Calculated properties

At the r²SCAN+rVV10 level, an F atom (bonded to Ir of the surface; one of 2 alike) of reacted F2 (split into 2 × F (on Ir)) on bare Ir(111) (coverage 0.98 per nm²) (remark: other products may be lower) shows a F–Ir bond length to the surface of 1.93 Å and a z coordinate relative to the highest non-hydrogen atom of the slab without adsorbate of 2.0 Å.